First-principles data

At the PET-OMAD-S (machine-learned potential) level, ordered Zn2MgIn0.5Ga0.5 (No. 2) (remark: doubtful) shows an energy of mixing ΔE_mix (reference states: Zn2GaMg and Zn2InMg, both in space group C2/m) of 3.780 meV per atom.